compound & space group & case & method & remark & result \\
\hline
PdAu₃Cu₂In₃ & #189 & neutral copper interstitial, 27 atoms per supercell & r2SCAN & - & electronic DOS in a window of about ±0.4 eV centered on the Fermi energy 0.307 states/eV per atom \\
B2 NiAl & Pm-3m & Mg substituting for Al, 1 in 16 & optB86b-vdW & - & electronic DOS in a window of about ±0.4 eV centered on the Fermi energy 0.444 states/eV per atom \\
Co₈Pt & #139 & - & HSE06 & doubtful: the cells may be in different spin or electronic states, so their differences needn't come from the stated change & electronic DOS in a window of about ±0.4 eV centered on the Fermi energy 0.409 states/eV per atom; spin polarisation in the vicinity of the Fermi level -58.97 %; highest spin magnetic moment among all atomic sites 2.065 μ_B \\
Pt₂In₃ & #164 & - & rev-vdW-DF2 & - & electronic DOS in a window of about ±0.4 eV centered on the Fermi energy 0.264 states/eV per atom \\
Ni3ZnN & Pm-3m & - & LDA & - & electronic DOS in a window of about ±0.4 eV centered on the Fermi energy 0.756 states/eV per atom \\
Ti5Cu2Ni & I4/mmm & - & mBEEF & doubtful: the average over energy may be far from the value at the Fermi level itself, and can even change the other way & electronic DOS in a window of about ±0.4 eV centered on the Fermi energy 1.473 states/eV per atom \\
ZrNi₃Ge₂ & #194 & neutral missing nickel atom (7-fold site), 36 atoms per supercell & r2SCAN & - & electronic DOS in a window of about ±0.4 eV centered on the Fermi energy 0.606 states/eV per atom \\
Ba3ScFe2O9 & P-3m1 & neutral Ba vacancy (site 2 of 2), 30-atom cell & HSE06 & - & electronic DOS in a window of about ±0.4 eV centered on the Fermi energy 0.090 states/eV per atom; spin polarisation in the vicinity of the Fermi level -26.29 %; total spin magnetic moment of the cell 12 μ_B; highest spin magnetic moment among all atomic sites 2.925 μ_B \\
Ta₂CN & #187 & oxygen-for-nitrogen substitution (site 2 of 2), dopant: O, 8.33% & r2SCAN-L & - & electronic DOS in a window of about ±0.4 eV centered on the Fermi energy 0.479 states/eV per atom \\
W₂CoPt₄Cu & #47 & manganese-for-copper substitution, 1 of 4 replaced & r2SCAN & - & electronic DOS in a window of about ±0.4 eV centered on the Fermi energy 0.928 states/eV per atom; spin polarisation in the vicinity of the Fermi level 6.94 %; highest spin magnetic moment among all atomic sites 3.152 μ_B \\
Pd₂B & #58 & - & r2SCAN & - & electronic DOS in a window of about ±0.4 eV centered on the Fermi energy 0.260 states/eV per atom \\
ZrAuZn₄ & #191 & titanium-for-zirconium substitution, 1 of 6 replaced & PBEsol & - & electronic DOS in a window of about ±0.4 eV centered on the Fermi energy 0.404 states/eV per atom \\